With PBEsol, we obtain for orthorhombic V$_2$W$_3$CN$_4$ (space group Amm2, orthorhombic) an electronic DOS in a window of about ±0.4 eV centered on the Fermi energy of 0.363 states/eV per atom.